Zr3Hf3N8 [R-3m] by WC -> m_e* 0.24 m0
Ga2 S1 Te2, free-standing 2D crystal by PBE+D3 -> DOS near E_F (about ±0.2 eV) 0.373 states/eV per atom
half-Heusler NiMnSb, +2.4% uniaxial strain along [001] by TPSS -> DOS near E_F (about ±0.2 eV) 0.239 states/eV per atom, Fermi velocity averaged over the Fermi surface 8.280 10⁵ m/s, near-E_F spin polarization 94.23 %, maximum site-projected spin moment 3.700 Bohr magnetons [lab value: unstrained NiMnSb (half-Heusler, F-43m): ordered moment = 3.85 μB (for Mn, spin moment only, XMCD sum rules)]
YScO3 [R3c] by PBEsol -> wavenumber of the lowest-lying optical phonon at the Brillouin zone centre (negative if imaginary) 166.4 cm⁻¹
Ba2 Hf1 Sn1 Te6 [P-3m1], at 3 GPa by PBE -> atomic volume 32.6 Å3/atom
Fe3CoPdNi [Amm2], -1.5% uniaxial strain along [001] by PBEsol -> atomic volume 11.6 Å3/atom
C1 Ge2 Si2 Ta1 [P3m1], at 6 GPa by PBEsol (remark: doubtful: the cells may differ in a second way, such as a distortion that only some of them made, so their differences needn't come from the stated change) -> DOS near E_F (about ±0.2 eV) 0.321 states/eV per atom
Al3 Ir2 Mn3 [P-6m2], +1% uniaxial strain along [0001] by SevenNet-0 (machine-learned potential) -> E_strained − E_unstrained 0.920 meV atom⁻¹, uniaxial tensile stress (negative in compression) 1.893 GPa
F1 Mn7 Na1 O7 [P3m1] by PBE0 (remark: not the ground state) -> maximum site-projected spin moment 4.567 Bohr magnetons
As1 I1 Pd1 Pt1, free-standing 2D crystal by SCAN -> calculated E_g 0.00 eV
hexagonal tantalum diboride, at 2 GPa by SCAN -> DOS near E_F (about ±0.2 eV) 0.319 states/eV per atom, Fermi velocity averaged over the Fermi surface 9.276 10⁵ m/s
Ge1 O6 Si2 [C2], +0.75% biaxial strain in the (001) plane by rigid-ion Morse (force field) -> atomic volume 13.9 Å3/atom
rock-salt lutetium monosulfide [Fm-3m] by PBE -> a 5.378 Å, ρ 8.842 g cm⁻³, mean nearest-neighbour (NN) spacing 2.689 Å [lab value: a = 5.355 Å (NaCl type, 298 K)]
Co2 Ni1 Ru1 Si8 [Pmmm], +1.2% shear strain between [010] and [100] by PBEsol -> DOS near E_F (about ±0.4 eV) 0.339 states/eV per atom, E_strained − E_unstrained 0.515 meV atom⁻¹, tangential stress 1.055 GPa
ordered Mg0.5Zn0.5O [R3m], +2% biaxial strain in the (10-10) plane by LDA -> calculated E_g 1.44 eV [lab value: Mg0.5Zn0.5O (alloy): band gap = 4.5 eV (film)]
Al2 Ga2 In1 P5 [R3m] by PET-OMat-S (machine-learned potential) -> formation energy per atom -0.45 eV per atom